Calculated properties

Fe<sub>3</sub>Ir<sub>8</sub> (No. 12), +1.12% shear, axes [001] and [010]
functional: PBEsol
mean density of states in a window of roughly ±0.4 eV centred on E<sub>F</sub>: 1.058 states/eV per atom
DOS spin polarization near E<sub>F</sub>: 1.11 %
largest atomic spin magnetic moment: 2.344 μ_B
E<sub>strain</sub>: 1.133 meV atom⁻¹
τ: 2.458 GPa

ScSiNO<sub>2</sub> (No. 74)
functional: HSE06
calculated energy gap: 2.9 eV